Simulation summary

## GaInCdSe2Te2 in C2, 1 GPa
HSEsol results
cell volume per atom: 29.3 Å³ per atom